- orthorhombic VTiO4 in Cmmm, #65, (1 0 0) facet, 13.0 Å film: DFT-PBE electron work function 5.64 eV
- orthorhombic SrSnS3 in Pnma, #62, neutral missing sulfur atom (VS) (next to 2 Sn), 40-atom cell, from the pure elements: DFT-PBEsol formation enthalpy 1.62 eV
- orthorhombic Pd2SiGe in Pmc21, #26, (0 1 0) facet, 18.5 Å film: DFT (LDA) electronic density of states near the Fermi level (within about 0.2 eV) 0.362 states/eV per atom
- Ga3Al2As3P2 in Cm: DFT-PBE effective mass of electrons 0.08 m_e
- HfSiC2 in P3m1, P substituting for C (next to 1 Hf and 3 Si), 8.33% P: DFT (LDA) (remark: doubtful) net μ_spin per cell 0.009 μ_B, maximum site-projected spin moment 0.001 μ_B
- HfNi2Si2 in I4/mmm, (100) surface, 5.6 Å film: DFT-PBEsol electron work function 4.67 eV
- tetragonal GaAl2 in I4/mmm, #139, (0 0 1) facet, 11.7 Å film: PET-OMat-S (machine-learned potential) specific surface energy 0.84 J/m2
- monoclinic In5GaAs6 in Cm, #8, (0 1 0) facet, 13.0 Å film: DFT-PBE average distance from each atom to its closest neighbor 2.601 angstrom, vertical distance between the film's topmost and bottommost nuclei 11.50 angstrom, minimum atomic pair distance r_min 2.500 angstrom
- rhombohedral Co3PtSi4 in R3, #146, zinc at the cobalt position (ZnCo), 1 in 12: MACE-MPA-0 (machine-learned potential) ΔE_sub 2.17 eV
- orthorhombic NaS in Cmcm, #63, under +1.5% of biaxial strain in the (11-20) plane: r²SCANh calculated largest energy gap near the Fermi level 2.279 eV, calculated E_gap (HOMO-LUMO) 2.279 eV
- CuAu-ordered Ga2SbAs: DFT-PBE V/N 26.8 Å^3/atom
- orthorhombic BiNbTe4 in Pmn21, #31: PBE+D3(BJ) E_f -0.18 eV/atom
- trigonal InGaAlAs3 in P3m1, #156, (11-20) facet, 4.2 Å film: DFT-PBE electron affinity 3.64 eV
- trigonal Pt2Ni2GeSi in P3m1, #156: SevenNet-l3i5 (machine-learned potential) K0 159 GPa
- monoclinic CdV2O6 in C2/m, #12, (0 1 0) facet, 5.4 Å film: DFT-PBEsol electron affinity 4.95 eV
- hexagonal RbAu4In6 in P-6m2, #187: SCAN (remark: doubtful) electronic density of states near the Fermi level (within about 0.4 eV) 0.303 states/eV per atom
- MgGeN2 in P3m1, (11-20) surface, 8.0 Å film: DFT-PBEsol average distance from each atom to its closest neighbor 1.867 angstrom, vertical distance between the film's topmost and bottommost nuclei 6.916 angstrom, minimum atomic pair distance r_min 1.747 angstrom
- Ni2PAsS2 in P21: DFT-PBE V/N 14.9 Å^3/atom
- Ga2TeSe in P3m1, sheet, 3 layers: PBE+D3+SOC (remark: doubtful) electron affinity 4.36 eV
- θ-Al2O3 in C2/m, #12, (1 0 0) facet, 11.6 Å film: WC electron affinity 2.84 eV; vs observed: Al2O3 (amorphous): electron affinity = 3 eV
- LiCuS in P63/mmc, (11-20) surface, 7.8 Å film: revPBE+D3(BJ) IP 5.26 eV
- orthorhombic Hg2ZnTe3 in Imm2, #44: PET-MAD-S 1.6 (machine-learned potential) K0 42 GPa
- monoclinic SnHgSe2 in Cm, #8, 2D slab, 1 layer: PBE+D3(BJ) effective mass of electrons 0.38 m_e
- rhombohedral GaBAs2 in R3m, #160, (11-20) facet, 7.4 Å film: HSE03 electron affinity 4.17 eV
- monoclinic Hf2Ta3NbC6 in Pm, #6: vdW-DF2 electronic density of states near the Fermi level (within about 0.4 eV) 0.289 states/eV per atom
- W3GeSi5 in Fmm2: PET-OMAD-S (machine-learned potential) (remark: without LO-TO splitting) ω_max(Γ) 413 cm^-1
- hexagonal NbW2MoSe8 in P-6m2, #187, bismuth at the tungsten position (BiW), 25% Bi: rev-vdW-DF2 electronic density of states near the Fermi level (within about 0.4 eV) 0.325 states/eV per atom
- AgAl3 in P4/mmm, neutral Al vacancy (next to 12 Al), under -1% of biaxial strain in the (001) plane, 32-atom cell: DFT-PBE average outward breathing displacement of the defect's nearest neighbours -0.038 angstrom, largest displacement magnitude among host-lattice atoms 0.041 angstrom
- tetragonal BaSrTi2O6 in I4mm, #107, phosphorus at the oxygen position (PO) (6-fold site), 1 in 24: DFT-PBEsol net μ_spin per cell 1 μ_B, maximum site-projected spin moment 0.325 μ_B
- zinc-blende CdTe in F-43m: DFT-PBEsol (remark: doubtful) a-axis length 6.493 angstrom; vs observed: a = 6.48 Å (zincblende, 300 K)
- rhombohedral Ti3NbN4 in R-3m, #166, (11-20) facet, 6.0 Å film: WC calculated band gap Eg 0.00 eV
- rhombohedral Li2Ag4SnGe in R-3m, #166, neutral germanium on the lithium site (GeLi), 32-atom cell: DFT-PBEsol (remark: doubtful) electronic density of states near the Fermi level (within about 0.4 eV) 0.262 states/eV per atom